Task: estimate the HSE06 ΔSCF on r2SCAN geometries result for a Cu interstitial paired with substitutional Ca on the Hf site in monoclinic HfO₂ (charge -1, atom: Cu with 4 O at 1.88 to 2.37 Å, 3 Hf at 2.63 to 2.84 Å and 1 Ca at 2.68 Å, part of the defect) (remark: such values missed their lab check, which had only other elements).
Answer: core-level Cu 2p binding-energy shift (relative to Cu on Hf's site at charge -3) 2.75 eV

Q: What does PBEsol ΔSCF on r2SCAN geometries give for Zr on Si's site next to interstitial Cu in alpha-quartz SiO2 (P3221) (charge +1, atom: Cu with 4 O at 2.03 to 2.14 Å, part of the defect) (remark: such values missed their lab check, which had only other elements)?
A: The core-level Cu 2p binding-energy shift (relative to interstitial Cu at charge +1) is -0.29 eV.